DFT results

* Sm3Si6N11 (P4bm): r²SCAN second-order elastic constant C11 297 GPa, second-order elastic constant C12 136 GPa, second-order elastic constant C13 65.7 GPa, second-order elastic constant C33 311 GPa, second-order elastic constant C44 94.7 GPa, second-order elastic constant C66 146 GPa